Simulation summary

Formula; Symmetry; System; Method; Remark; Result
Ga6P5Sb; P3m1; -; GFN1-xTB (tight binding); -; average volume per atom 23 Å³/atom
PbSnGe4S2Te4; Cm; +3% biaxial strain in the (001) plane, other dimensions held; r²SCAN; without LO-TO splitting; highest Γ-point phonon frequency 217 cm-1